- W3Rh2Ir3 (Immm): r²SCAN ⟨V_Bader⟩(W) 13.0 Å3, ⟨V_Bader⟩(Rh) 14.3 Å3, ⟨V_Bader⟩(Ir) 16.4 Å3
- CrNi5 intermetallic (P-62m, #189): r²SCAN ⟨V_Bader⟩(Cr) 9.8 Å3